- Mg2NiRhSb2 (P-4m2), (101) surface, no spin: DFT-r2SCAN surface energy σ 1.0 J m-2
- triclinic Na<sub>13</sub>Nb<sub>4</sub>O<sub>17</sub> (P-1): DFT-r2SCAN heat of formation -2.4 eV per atom